DFT results

Task: estimate the DFT-HSE06 result for Hf₄AlSnC₂ [#187] (remark: doubtful: it includes the strain energy of another functional's geometry).
Answer: E_f -0.82 eV per atom

Task: estimate the MACE-MPA-0 (machine-learned potential) result for SrPbAlTaO₆ [#216].
Answer: E_f -2.80 eV per atom

Task: estimate the DFT-r2SCAN result for ScTi₅ [#189] (on the lattice of ScZr5).
Answer: lowest ω_opt(Γ) (< 0 if imaginary) -93.85 cm-1

Q: What does PBEsol+D3(BJ)-ATM give for CsTaF₃ [#221] (on the lattice of CsVF3) (remark: doubtful: the cells may be in different spin or electronic states, so their differences needn't come from the stated change)?
A: The highest zone-center phonon frequency of the computed cell is 525.0 cm-1.

Q: What does GFN1-xTB (tight binding) give for Al₅As₄Sb [#160]?
A: The average volume per atom is 22.4 Å³ per atom.

Q: What does DFT-r2SCAN give for La2Fe2Al2C [C2/m] (+0.8% biaxial strain in the (001) plane)?
A: The a-axis length is 11.43 Å, the b-axis lattice constant is 4.206 Å, the lattice parameter c is 7.446 Å, the D_calc is 5.602 g/cm3, the nearest-neighbor distance averaged over all atoms is 2.231 Å and the d_min(Al–first shell) is 2.395 Å.

Q: What does SevenNet-l3i5 (machine-learned potential) give for ZrTiCu [P4/mmm]?
A: The average volume per atom is 17.5 Å³ per atom.

Q: What does DFT-PBEsol give for LiHfRhPb [#216]?
A: The mh* (harmonic average over directions) is 0.543 m_e, the isotropic shear modulus μ (Hill approximation) is 59.26 GPa, the Young's modulus (Voigt–Reuss–Hill average) is 154.3 GPa, the elastic stiffness constant C11 is 180.4 GPa and the elastic stiffness constant C12 is 104.9 GPa.